t-Hf0.5Zr0.5O2 (110) slab in vacuum (P42/nmc, 7 cation layers), indices based on a 3.6 × 3.6 × 5.2 Å unit cell, layered Hf/Zr ordering, bare surfaces / r²SCAN on r²SCAN+rVV10 geometries (remark: not checked against measurements) / bulk energy of the parent phase with respect to monoclinic P21/c bulk: 114.1 meV per cation
a free-standing (001) film of 6 cation layers cut from polar orthorhombic (Pca21) HfO2, polar axis c, with 1 × (O replaced by NH) on each face per 26 Å² cell, faces named by its polarization as cut / r²SCAN on r²SCAN+rVV10 geometries (remark: not checked against measurements) / bulk energy of the parent phase with respect to monoclinic P21/c bulk: 61.7 meV per cation
t-ZrO2 (100) slab in vacuum (P42/nmc, 8 cation layers), indices referred to a 3.6 × 3.6 × 5.2 Å cell, 1 O adsorbed as peroxide per 37 Å² surface cell on each side / PBEsol on r²SCAN+rVV10 geometries (remark: not checked against measurements) / bulk energy of the parent phase with respect to monoclinic P21/c bulk: 78.7 meV per cation